DFT results

At the r2SCAN level, Tm2CdS4 (Fd-3m) shows a V/N of 24.5 A^3/atom. According to r2SCAN, LaPPt (P63/mmc) has a dip position in the reflection spectrum of 470 nm and a reflectance at the dip minimum of 35 %. According to r2SCAN, Ta2RhPt (Cmmm) has an intensity reflection coefficient at 450 nm of 57 %, an intensity reflection coefficient at 550 nm of 60 %, an intensity reflection coefficient at 633 nm of 57 % and an intensity reflection coefficient at 650 nm of 56 %. According to r2SCAN, ordered Hf0.5Zr0.5Co (P4/mmm) has a site-projected magnetic moment of Hf of -0.20 μ_B, a site-projected magnetic moment of Zr of -0.21 μ_B and a site-projected magnetic moment of Co of 1.47 μ_B. According to r2SCAN, Cu2GdGe2Lu (P3m1) has a plasma frequency ωp of 2.08 eV, a Fermi velocity vF (rms) of 4.55 ×10⁵ m/s, a ρ0λ product of 55.4 ×10⁻¹⁶ Ω m², a lowest free-carrier plasma energy of 0.90 eV, a highest plasma frequency ωp in any direction of 2.47 eV and a best-axis ρλ of 39.7 ×10⁻¹⁶ Ω m². According to r2SCAN, Ca3O6Te (P21/c) has an energy separation between the two highest valence bands of 0.00 eV. At the r2SCAN+rVV10 level, C14H14Cl4O (P-1) shows a Vzz at the O nucleus of -18.0 ×10²¹ V/m², a ηQ(O) of 0.33, a magnitude of CQ(O) of 11.2 MHz and a frequency of the uppermost O NQR line of 3.28 MHz. At the r2SCAN level, BLi2Pt3 (P4332) shows a lightness in the CIE L*a*b* color space of 81, a CIELAB a* (+ red, − green) of -2, a color parameter b* of 3 and a C*ab of 3. At the r2SCAN + SOC level, AgAsS2 (Cc) shows an Eg (r2SCAN+SOC) of 1.35 eV. In experiments on AgAsS2 (phase not stated), the band gap is 1.95 eV. According to r2SCAN+rVV10, Te6O11Br2 (Cmcm) has an energy separation between the two highest valence bands of 0.00 eV. According to r2SCAN, BiIn5Mg4 (Pmmm) has a plasma frequency ωp of 6.88 eV, a Fermi velocity vF (rms) of 10.5 ×10⁵ m/s, a ρ0λ product of 11.5 ×10⁻¹⁶ Ω m², a lowest free-carrier plasma energy of 6.69 eV, a highest plasma frequency ωp in any direction of 7.12 eV and a best-axis ρλ of 11.2 ×10⁻¹⁶ Ω m². At the r2SCAN+rVV10 level, BrClCo2Te2 (Pmm2) shows a Co 3d partial density of states at the Fermi level per eV per Co atom of 0.29, a Te 5s partial density of states at the Fermi level per eV per Te atom of 0.005, a Te 5p partial density of states at the Fermi level per eV per Te atom of 0.079, a Br 4p partial density of states at the Fermi level per eV per Br atom of 0.10 and a Cl 3p partial density of states at the Fermi level per eV per Cl atom of 0.078.